Calculated properties

Mn2C [P-31m] was studied in r2SCAN, where its shear modulus equals 68.3 GPa, its Young's modulus equals 180 GPa, its Poisson ratio equals 0.32, its hydrostatic bulk modulus equals 164 GPa and its universal anisotropy index equals 0.49.